Simulation summary

Calculations on one impact of a neutral 15 eV Ar atom on reconstructed F-terminated a-Al2O3 surface (incident along the normal, aimed at a point 0.1 Å from the highest Al atom, on a line that passes 0.84 Å from F 1.3 Å above the top and 0.10 Å from Al at the top, slab at 0 K) with r²SCAN molecular dynamics (remark: one trajectory, not a mean; a learned potential made the glass) yield a greatest recoil energy of any of the slab's F atoms of 7.91 eV.